Calculated properties

At the r2SCAN+D3(BJ) level, ZrTeS4 (space group P2/m, no. 10) (remark: doubtful) shows an average electron effective mass of 0.29 m₀.

At the LDA level, ZnMg3RbPAs2 (space group Pmm2, no. 25) shows an average electron effective mass of 0.25 m₀.

According to r2SCAN, SnAg2MgS4 (space group I-4, no. 82) has an average electron effective mass of 0.20 m₀.

According to TASK, Ag2PAsO6 (space group P-1, no. 2) has an average electron effective mass of 0.46 m₀.

According to MGGAC, InSbF6 (space group C2/m, no. 12) (remark: doubtful) has an average electron effective mass of 0.60 m₀.

At the HISS+SOC level, Au2ZnCl4 (space group I-42m) shows an average electron effective mass of 0.36 m₀.

At the PBEsol level, ordered Ge0.3Si0.7 (space group Imm2, no. 44) shows an average electron effective mass of 0.27 m₀.

At the PBEsol level, Sc2AgLiS4 (space group I-4, no. 82) shows an average electron effective mass of 0.95 m₀.

According to r2SCAN+SOC, AuYOSe (space group Cmme, no. 67) has an average electron effective mass of 0.77 m₀.

At the r2SCAN level, ZnCd2BeSe4 (space group R3m, no. 160) shows an average electron effective mass of 0.13 m₀.

At the rVV10 level, MgSn3O4 (space group I4mm) shows an average electron effective mass of 0.37 m₀.

At the HSE06 level, TiBaN2 (space group P4/nmm, no. 129) (remark: doubtful) shows an average electron effective mass of 0.32 m₀.